At the r²SCAN level, CaRh5Y4 in P4/mmm shows a principal EFG component Vzz at the Ca site of -0.32 ×10²¹ V/m², an asymmetry parameter η of the Ca EFG tensor of 0.00, an absolute value of eQV_zz/h at the calcium nucleus of 0.315 MHz and a highest Ca NQR frequency of 0.067 MHz.
At the r2SCAN+rVV10 level, Ba8RhZn2 in C2/m shows a principal EFG component Vzz at the Rh site of 1.54 ×10²¹ V/m², an asymmetry parameter η of the Rh EFG tensor of 0.56, a principal EFG component Vzz at the Zn site of 3.71 ×10²¹ V/m², an asymmetry parameter η of the Zn EFG tensor of 0.53, an absolute value of eQV_zz/h at the zinc nucleus of 10.9 MHz and a highest Zn NQR frequency of 3.13 MHz.
According to r²SCAN, CuMg3Pd4 in R-3m has a principal EFG component Vzz at the Cu site of -0.37 ×10²¹ V/m², an asymmetry parameter η of the Cu EFG tensor of 0.00, an absolute value of eQV_zz/h at the copper nucleus of 1.98 MHz and a highest Cu NQR frequency of 0.990 MHz.
At the r²SCAN level, ScZr6N8 in Fm-3m shows a principal EFG component Vzz at the Sc site of 0.00 ×10²¹ V/m², a principal EFG component Vzz at the Zr site of -2.47 ×10²¹ V/m², an asymmetry parameter η of the Zr EFG tensor of 0.57, an absolute value of eQV_zz/h at the zirconium nucleus of 10.5 MHz and a highest Zr NQR frequency of 2.99 MHz.
At the r²SCAN level, Al5CaCu3 in Cmcm shows a principal EFG component Vzz at the Ca site of -0.57 ×10²¹ V/m², an asymmetry parameter η of the Ca EFG tensor of 0.05, an absolute value of eQV_zz/h at the calcium nucleus of 0.558 MHz and a highest Ca NQR frequency of 0.120 MHz.
At the r2SCAN+rVV10 level, Au3K3Sb2 in R-3m shows a principal EFG component Vzz at the Sb site of 3.63 ×10²¹ V/m², an asymmetry parameter η of the Sb EFG tensor of 0.00, an absolute value of eQV_zz/h at the antimony nucleus of 47.6 MHz and a highest Sb NQR frequency of 14.3 MHz.
At the r²SCAN level, C2Ga2MoV3 in P3m1 shows a principal EFG component Vzz at the Mo site of 2.53 ×10²¹ V/m², an asymmetry parameter η of the Mo EFG tensor of 0.00, an absolute value of eQV_zz/h at the molybdenum nucleus of 1.35 MHz and a highest Mo NQR frequency of 0.404 MHz.
According to r²SCAN, CaTeO4 in Pbcn has a principal EFG component Vzz at the Ca site of 2.39 ×10²¹ V/m², an asymmetry parameter η of the Ca EFG tensor of 0.85, an absolute value of eQV_zz/h at the calcium nucleus of 2.35 MHz, a highest Ca NQR frequency of 0.465 MHz, a principal EFG component Vzz at the Te site of 9.44 ×10²¹ V/m² and an asymmetry parameter η of the Te EFG tensor of 0.72.
According to r2SCAN+rVV10, KCaInTe3 in Cmcm has a principal EFG component Vzz at the K site of 0.65 ×10²¹ V/m², an asymmetry parameter η of the K EFG tensor of 0.27, an absolute value of eQV_zz/h at the potassium nucleus of 0.952 MHz, a highest K NQR frequency of 0.482 MHz, a principal EFG component Vzz at the Ca site of 1.77 ×10²¹ V/m² and an asymmetry parameter η of the Ca EFG tensor of 0.14.
According to r²SCAN, Ti2VPtC in P4/mmm has a principal EFG component Vzz at the Ti site of -10.0 ×10²¹ V/m², an asymmetry parameter η of the Ti EFG tensor of 0.07, an absolute value of eQV_zz/h at the titanium nucleus of 59.9 MHz, a highest Ti NQR frequency of 12.8 MHz, a principal EFG component Vzz at the V site of -11.3 ×10²¹ V/m² and an asymmetry parameter η of the V EFG tensor of 0.00.
At the r²SCAN level, AlC2Mn4Sn in P-6m2 shows a principal EFG component Vzz at the Al site of -2.80 ×10²¹ V/m², an asymmetry parameter η of the Al EFG tensor of 0.00, an absolute value of eQV_zz/h at the aluminum nucleus of 9.92 MHz, a highest Al NQR frequency of 2.98 MHz, a principal EFG component Vzz at the Sn site of -14.9 ×10²¹ V/m² and an asymmetry parameter η of the Sn EFG tensor of 0.00.
According to r2SCAN+U, Br6KNaU in P-31c has a principal EFG component Vzz at the K site of -0.078 ×10²¹ V/m², an asymmetry parameter η of the K EFG tensor of 0.00, an absolute value of eQV_zz/h at the potassium nucleus of 0.113 MHz, a highest K NQR frequency of 0.057 MHz, a principal EFG component Vzz at the Na site of 0.073 ×10²¹ V/m² and an asymmetry parameter η of the Na EFG tensor of 0.00.